Calculated properties

| compound | symmetry | case | method | result | measured |
|---|---|---|---|---|---|
| Sn₂BaAs₂ | R-3m | temperature: 600 | a constant relaxation time in r²SCAN with spin-orbit coupling | Seebeck coefficient without doping at 600 K -27 μV/K | - |
| zinc orthogermanate | I-42d | - | HSE06 | computed band gap 3.9 eV | Zn2GeO4 (R-3): band gap 4.9 eV (300 K) |
| α-gallium sesquioxide | - | - | r2SCAN | density 6.46 g/cm³; energy above competing phases 18 meV/atom; cohesive energy 4.91 eV/atom | density 6.44 g/cm³ (α, X-ray density); Ga2O3 (β, monoclinic, C2/m): cohesive energy 4.9031 eV per atom (0 K) |
| Pb₂Tl₂Te₃ | R-3m | - | HSE06 | computed least direct gap 0.97 eV | - |
| chalcopyrite silver aluminium diselenide | I-42d | - | r2SCAN | electron mass in the lightest direction 0.17 mₑ; electron mass in the heaviest direction 0.18 mₑ; density-of-states mass of the electrons 0.17 mₑ; electrons' distance to the next band at their edge 1.11 eV; electrons' least distance to the next band, among the states near their edge 1.04 eV; hole mass in the lightest direction 0.99 mₑ | - |
| Al₇Ti₂C | R-3m | wavelength: 633, thickness: 10 | PBEsol | chroma C* 3; share of sunlight that a flat surface absorbs 17 %; transmittance of daylight through a film 10 nm thick 11 %; width of the hyperbolic range of photon energy 0.00 eV; contrast of the reflectance between polarisations at 633 nm 9 points | - |
| MgIn | P4/mmm | - | r²SCAN+rVV10 | density 5.16 g/cm³; energy above competing phases -11 meV/atom; cohesive energy 2.37 eV/atom; states at Fermi level 0.35 per eV per atom | - |
| Ca2BeAs2 | Ibam | temperature: 300, grain: 50 | Boltzmann equation in PET-MAD, on a structure that the potential relaxed and DFT didn't | mean lattice thermal conductivity at 300 K by the Boltzmann equation in a learned potential 4.17 W/(m K); lattice thermal conductivity in its best direction at 300 K by the Boltzmann equation in a learned potential 4.49 W/(m K); lattice thermal conductivity in its worst direction at 300 K by the Boltzmann equation in a learned potential 3.60 W/(m K); ratio of the best direction's lattice thermal conductivity to the worst's at 300 K by the Boltzmann equation in a learned potential 1.25; mean lattice thermal conductivity with one isotope of each element at 300 K by the Boltzmann equation in a learned potential 4.22 W/(m K); mean width of the phonons, as a share of their frequency, at 300 K by the Boltzmann equation in a learned potential 1.0 % | - |
| AuTeBr₇ | Cm | - | r²SCAN+D4 | magnetic moment 0.0 μB per atom | - |
| In₂ScNaCl₆ | Fm-3m | - | r²SCAN+rVV10 | mean mass of the heavier carrier 2.90 mₑ; ratio of the heavier carrier's mean mass to the lighter one's 2.90 | - |
| CdBaLi₂P₂ | P3m1 | - | r2SCAN | density 4.23 g/cm³; energy above competing phases -9 meV/atom; cohesive energy 3.06 eV/atom | - |
| TlAu(SeO4)2 | C2/m | - | r²SCAN+rVV10 | density 6.39 g/cm³; energy above competing phases 26 meV/atom; cohesive energy 3.49 eV/atom | - |